DFT results

V6CoGe (Pm-3) was studied in r2SCAN, where its elastic shear modulus equals 95.9 GPa, its Young modulus equals 248 GPa, its Poisson's ratio (μ) equals 0.29, its mass density equals 7.07 g/cc, its inverse volume compressibility equals 197 GPa and its universal anisotropy factor AU equals 0.07.